{"formula": "TiNiSnS3", "sg": "P21/m", "case": "sheet, 1 layer", "xc": "r2SCAN+rVV10", "work function [eV]": 4.08}
{"formula": "wurtzite CdSe", "case": "(10-10) surface, 7.5 Å film", "xc": "vdW-DF2", "electron affinity [eV]": 4.60, "lab value": "CdSe (wurtzite, P63mc): electron affinity = 4.95 eV (300 K)"}